DFT results

Formula  Symmetry  Case  observed  Functional  Computed energy gap [eV]
monoclinic TaMoReS<sub>6</sub>  Cm, No. 8  -  -  HSE06+D3  1.1
BaCaF2  R-3m  (10-10) surface, 6.3 Å film  -  HSEsol  0.0
tetragonal Ca<sub>4</sub>ZnO<sub>5</sub>  I4, No. 79  -  -  hybrid DFT (HSE06)  4.9
BaRuRhP2  I-4m2  -  -  HSEsol  0.0
L12 Pt<sub>3</sub>In (3 1 1)  Pm-3m, No. 221  t<sub>film</sub> = 4.8 Å  bulk Pt3In (Cu3Au type, Pm-3m): band gap = 0 eV (a metal, no gap)  DFT (PBEsol)  0.0
K3NbSe2Te2  Fmm2  (110) surface, 16.2 Å film  -  HISS  2.4
Ga2GeTe  I-42d  -  -  DFT (r2SCAN)  0.7
β1-trinickel silicide (3 1 1)  -  t<sub>film</sub> = 7.3 Å  bulk Ni3Si (Pm-3m): band gap = 0 eV (metallic, no gap)  SCAN+rVV10  0.0